Calculated properties

With GGA-PBEsol, we obtain for a Ga_Si center (site 9 of 9) in GeSi₃ in #156 (dopant: Ga, 2.78%) a lattice parameter along the a axis of 3.875 Å, a c-axis lattice parameter of 19.21 Å, a mean dopant-site bond length (CN = 4) of 2.397 Å and a relative change in mean atomic volume of 0.360 %. Calculations on TiSnS₄ in #10 with PBE+D3(BJ) yield a lattice parameter along the a axis of 5.569 Å, a b lattice parameter of 3.522 Å and a c-axis lattice parameter of 6.239 Å. Calculations on TiSi in Cmmm with GGA-PBEsol yield a lattice parameter along the a axis of 3.607 Å, a b lattice parameter of 4.135 Å, a c-axis lattice parameter of 3.789 Å, a mass density of 4.464 g/cm^3, an average nearest-neighbor distance of 2.616 Å and a minimum distance between any two atoms of 2.616 Å. Measurements on TiSi (Pnma) find a density of 4.21 g/cm³ (X-ray). With GGA-PBE, we obtain for a N_O center (site 1 of 3) in BaSrTa₂O₆ in #123 (dopant: N, 16.7%) a lattice parameter along the a axis of 4.095 Å, a c-axis lattice parameter of 8.199 Å, a mean dopant-site bond length (CN = 2) of 2.022 Å and a relative change in mean atomic volume of -0.009 %. Calculations on PbSnSe2 in R-3m with GGA-PBE yield a lattice parameter along the a axis of 4.343 Å and a c-axis lattice parameter of 21.27 Å. With GGA-PBE, we obtain for a free-standing 2D crystal of Bi₂Sb₄Se₃Te₆ a lattice parameter along the a axis of 4.256 Å, a b lattice parameter of 22.16 Å and a thickness t measured between outermost atomic centres of 7.235 Å. Calculations on MgMnF4 in Cmmm with GGA-PBE yield a lattice parameter along the a axis of 6.826 Å, a b lattice parameter of 6.848 Å and a c-axis lattice parameter of 3.195 Å. Calculations on Ba substituting for Ce in CeCo2Si2 in I4/mmm (1 in 5) with GGA-PBEsol yield a lattice parameter along the a axis of 3.901 Å, a c-axis lattice parameter of 9.915 Å, a mean dopant-site bond length (CN = 16) of 3.131 Å and a relative change in mean atomic volume of 2.962 %. With GGA-PBEsol, we obtain for tetragonal PbTiO3 in P4mm a lattice parameter along the a axis of 3.860 Å. When it is measured, a = 3.9, c = 4.14 Å (tetragonal perovskite (E2_1)). With GGA-PBE, we obtain for Sr₂HfTiO₆ in #87 a lattice parameter along the a axis of 5.670 Å, a c-axis lattice parameter of 8.121 Å, a mass density of 6.329 g/cm^3, an average nearest-neighbor distance of 2.123 Å and an average distance between Sr and its 12 nearest neighbours of 2.854 Å. With GGA-PBE, we obtain for CuAu-ordered Ga2SbAs in P-4m2 a lattice parameter along the a axis of 4.233 Å and a c-axis lattice parameter of 5.983 Å. Calculations on MgZnSe₂ in #156 with GGA-PBE yield a lattice parameter along the a axis of 4.146 Å, a c-axis lattice parameter of 6.789 Å, a mass density of 4.069 g/cm^3, an average nearest-neighbor distance of 2.511 Å and a minimum distance between any two atoms of 2.483 Å. With GGA-PBEsol, we obtain for a Sn_In center in rh-In₂O₃ (dopant: Sn, 25%) a lattice parameter along the a axis of 5.557 Å, a c-axis lattice parameter of 14.59 Å, a mean dopant-site bond length (CN = 6) of 2.150 Å and a relative change in mean atomic volume of 2.356 %. Calculations on HfRh3 in Pm-3m with GGA-PBE yield a lattice parameter along the a axis of 3.940 Å, a mass density of 13.23 g/cm^3, an average nearest-neighbor distance of 2.786 Å and a minimum distance between any two atoms of 2.786 Å. Experiment gives HfRh3 (Pm-3m) a = 3.912 Å (Cu3Au type). Calculations on Pb₂SSe in #123 with LDA yield a lattice parameter along the a axis of 4.212 Å and a c-axis lattice parameter of 5.953 Å. With GGA-PBEsol, we obtain for a Te_Br center (next to 4 Cu) in AgCu₃Cl₂Br₂ in #6 (dopant: Te, 25%) a lattice parameter along the a axis of 6.644 Å, a b lattice parameter of 3.867 Å, a c-axis lattice parameter of 6.847 Å and a relative change in mean atomic volume of 1.305 %.